1. hydroxylated α-cristobalite SiO$_2$(101) (single silanols, 4.9 OH/nm²), gain peak (mostly the antisymmetric C-H stretch of CH3 bonded to C) in the infrared difference spectrum (after less before, reacting groups only, field normal to the surface, 20 cm-1 line width) of the step O-H* + Hf(NEt2)4 → O-Hf(NEt2)3* + HNEt2, 1.6 nm² cell: r2SCAN+rVV10 (remark: not checked against measurements; the product may have lower forms) integrated absorption intensity A gained per cell, as for one IR line of equal height 48 km/mol